| Compound | System | Theory | Remark | r‡(O-O), bond cleaved in the reaction [angstrom] | Lower limit of the imaginary vibrational frequency at the transition state [cm-1] |
|---|---|---|---|---|---|
| Si0.5Ge0.5(100)-(2×1), with one H on each dimer atom | etch step H2O2(g) → H2O (near the surface, with no covalent bond to it) + O (on the site's own Ge and its neighbour Si), with the surface's Ge-Si (the named bond) parted (the first reaction of H2O2 near the Ge-Si dimer bond of (*Si)2(*SiH)GeH), at a site where one Si atom starts bonded to H at 1.49, Ge at 2.38, Ge at 2.39, Ge at 2.44 Å, 1.22 nm² cell | r2SCAN+rVV10 | one random arrangement of the alloy | 1.71 | 373 |